Computed values

Within AM05, trigonal Hg3Mn5S8 (P3m1, trigonal) (remark: not the ground state) is found to have a net spin moment of 1.6 Bohr magnetons per atom.